DFT results

| compound | space group | system | functional | result |
|---|---|---|---|---|
| ordered CdS0.5Se0.5 (100) surface | No. 31 | 8.3 Å film | HSE06@PBE | theoretical VBM–CBM gap 2.63 eV |
| MgZnAl4Se8 | F-43m | - | PBEsol | atomic volume 21.5 A^3/atom |
| AuCd-type MoIr (110) surface | - | 8.2 Å film | PBE | average DOS within approximately ±0.2 eV of the Fermi level 0.972 states/eV per atom |
| monoclinic disilver carbonate (001) surface | - | 14.8 Å film | PBEsol | specific surface energy 0.40 J/m² |
| Th2Sn3Bi3 | No. 166 | - | r2SCAN+SOC | average DOS within approximately ±0.4 eV of the Fermi level 0.584 states/eV per atom |
| Hf2TiNiSi4 | No. 6 | - | PET-OMat-S (machine-learned potential) | Hill shear modulus 44.03 GPa; Young's modulus (Voigt–Reuss–Hill average) 116.9 GPa; highest Gamma-point phonon wavenumber of the calculated cell 428.9 cm^-1; enthalpy of mixing ΔH_mix from the Pm end members Ti3NiSi4 and Hf3NiSi4 15.65 meV per atom; Poisson's ratio ν_H in the Hill approximation 0.327; longitudinal wave speed c_L in a polycrystal 4.753 km/s |
| Rb2KScH6 | No. 225 | - | HSE06 | theoretical VBM–CBM gap 4.36 eV |
| ordered MgSn0.5Ge0.5O3 | No. 146 | neutral vacant magnesium site (site 1 of 2), 40-atom cell, from the pure elements | PBEsol | defect formation enthalpy ΔH_f 8.98 eV |